Computed values

Compound; Case; Functional; Remark; Conduction band minimum below the vacuum level [eV]
PtSnS₂Se₂; 2D form, in-plane εxx = εyy = +2.4%; PBE; doubtful; 5.07
molybdenum diselenide (MoSe₂); 2D form, keeping the MoS₂ lattice; HSE06@PBE; -; 3.43
indium monosulfide (InS); 2D form, in-plane εxx = εyy = +1.5%; PBEsol; -; 4.65
WSeTe; 2D form; LDA; doubtful; 3.21
NbTaSe₂S₂I₄; 2D form; PBEsol; -; 3.73
La₂O₂Bi₂Se₃S; 2D form; HSE06; doubtful; 4.29
WSSe; 2D form; r2SCAN+rVV10; doubtful; 3.91
Ge4P2BrCl; sheet, +6% uniaxial strain in its plane, at right angles to a shortest lattice vector; LDA; doubtful; 4.58
CuLiBr₂; 2D form, uniaxial strain of +0.5% in the sheet plane, transverse to the shortest primitive vector; HSE06+D3(BJ); doubtful: the reference from which the result counts may be unsound; 2.71
GaAlTe2; sheet, -1.6% biaxial strain in its plane; PBEsol; doubtful; 3.65
ordered HfSe₁.₅S₀.₅; 2D form, uniaxial Δa/a0 = -1.6%, with a the shortest lattice vector; revTPSS; -; 5.09
MoTeSe; 2D form; PBEsol; -; 3.70
WSTe; 2D form; HSE06+D3(BJ); doubtful; 3.76
ReMoV₂SeS₇; 2D form; HSEsol; doubtful; 4.81
ordered W₀.₅Mo₀.₅S₂; 2D form; HSE06; -; 3.88
germanium selenide (GeSe); 2D form, in-plane εxx = εyy = +0.8%; MS2; -; 3.36